Simulation summary

Crystal	Symmetry	System	Functional	Frequency ω at which the normalized cumulative κL reaches 50% [cm-1]	Frequency ω at which the normalized cumulative κL reaches 90% [cm-1]
Sr3CuPtO6	C2/c	600 K	r²SCAN	63	168
LiGe2N3	Cmc21	at 600 K	r²SCAN	95	219
monoclinic AgO	-	300 K	r²SCAN	69	208
MgNiSnO4	Imma	600 K	r2SCAN+U	65	168
CaGaIrO6	P-31c	300 K	r²SCAN	57	130
D019 WIr3	P63/mmc	at 300 K	r²SCAN	127	164
FeInF6	R-3	300 K	r2SCAN+U	56	169
PtAg3	Pm-3m	at 300 K	r²SCAN	66	128
BaSrZnS3	Pnma	600 K	r2SCAN+rVV10	45	113
MgCr5S8	I-4m2	at 300 K	r²SCAN	59	148
LaZn2PN4	I-42m	600 K	r²SCAN	66	207
Zr2ON2	I4/mmm	300 K	r²SCAN	62	275
In2Te2Se	Cc	300 K	r2SCAN+rVV10	24	44
BaSr2S3	Immm	at 600 K	r2SCAN+rVV10	49	123
Pt3Ge2	Pnma	300 K	r²SCAN	38	94
Sr3B2Se6	C2/c	300 K	r2SCAN+rVV10	38	83